Simulation summary

orthorhombic antimony(III) selenide, +2% uniaxial strain along [001] | rVV10 | E_strain: 1.144 meV atom⁻¹ | uniaxial stress (tension positive): 0.623 GPa
LiIn2SbTe2 (I-4m2, tetragonal), +0.75% biaxial strain in the (110) plane | DFT-r2SCAN | E_strain: 0.459 meV atom⁻¹ | mean in-plane stress σ∥ (positive = tensile): 0.285 GPa
AgZn2GaSe4 (I-42m, tetragonal), +2.4% uniaxial strain along [110], other dimensions held | r2SCAN+D4 | E_strain: 4.212 meV atom⁻¹ | uniaxial stress (tension positive): 2.362 GPa
ordered Sn0.125Ge0.125Si0.75 (P-42m, tetragonal), -1.2% biaxial strain in the (001) plane | DFT-PBEsol | E_strain: 2.801 meV atom⁻¹ | mean in-plane stress σ∥ (positive = tensile): -1.759 GPa
Sr2HfO4 (Pbam, orthorhombic), +1.5% biaxial strain in the (001) plane | vdW-DF3-opt1 | E_strain: 4.857 meV atom⁻¹ | mean in-plane stress σ∥ (positive = tensile): 3.612 GPa
LaFClI (R3m, rhombohedral), +1.5% biaxial strain in the (0001) plane, other dimensions held | PET-MAD-S 1.6+D3(BJ) (machine-learned potential) | E_strain: 5.003 meV atom⁻¹ | mean in-plane stress σ∥ (positive = tensile): 1.852 GPa
ZnAl2SnO6 (P-3m1), +2.4% biaxial strain in the (0001) plane, other dimensions held | MACE-MPA-0+D3(BJ) (machine-learned potential) | E_strain: 15.31 meV atom⁻¹ | mean in-plane stress σ∥ (positive = tensile): 8.637 GPa
BeZn3S2Se2 (Cmm2, orthorhombic), -1% biaxial strain in the (001) plane | DFT-PBEsol | E_strain: 1.236 meV atom⁻¹ | mean in-plane stress σ∥ (positive = tensile): -1.036 GPa